Calculated properties

1. Al2 N4 Sn1 Zn1 (space group I-4): DFT-PBEsol compression modulus 176 GPa
2. As1 N1 Si1 (space group P2_13): PET-OMAD-S (machine-learned potential) compression modulus 158 GPa